At the PBE level, Ta2NbWCo12 (I4/mmm) shows a density of electronic states g(E) within roughly 0.4 eV on either side of the Fermi level of 0.938 states/eV per atom.